DFT results

According to HSE06, y-Y2Si2O7 has a calculated Eg (direct) of 6.39 eV and a calculated band gap with SOC of 6.39 eV.
At the HSE06 level, Hf1 In1 Li1 Pd1 [F-43m] shows a calculated Eg (direct) of 1.60 eV, a calculated band gap with SOC of 0.73 eV and a calculated minimum vertical band gap in the presence of SOC of 1.54 eV.
According to HSE06, O9 Pb1 U1 V2 [P21/c] has a calculated Eg (direct) of 3.95 eV, a calculated band gap with SOC of 3.71 eV and a calculated minimum vertical band gap in the presence of SOC of 3.72 eV.
According to HSE06, Br2 Cl6 Na3 Re1 [C2/m] has a calculated Eg (direct) of 0.79 eV.
According to HSE06, KBa2BiO5 [Immm] has a calculated Eg (direct) of 2.97 eV, a calculated band gap with SOC of 2.97 eV and a calculated minimum vertical band gap in the presence of SOC of 3.01 eV.
Experimentally, CaGdAlO4 (I4/mmm) has a band gap of 4.5 eV (single crystal). According to HSE06, CaGdAlO4 [I4mm] has a calculated Eg (direct) of 4.98 eV.
At the HSE06 level, Ba4 Br10 Pb1 [Immm] shows a calculated Eg (direct) of 4.70 eV, a calculated band gap with SOC of 3.88 eV and a calculated minimum vertical band gap in the presence of SOC of 3.92 eV.
At the HSE06 level, Au1 H6 Rb1 Si1 [P1] shows a calculated Eg (direct) of 4.94 eV, a calculated band gap with SOC of 4.73 eV and a calculated minimum vertical band gap in the presence of SOC of 4.81 eV.